First-principles data

Q: What does r2SCAN give for InBPSb in R3m?
A: The lowest optical phonon at the zone centre (negative if imaginary) is 68.34 cm⁻¹.